Simulation summary

- NiCu2Zn in P4/mmm: r2SCAN formation energy per atom -0.12 eV atom⁻¹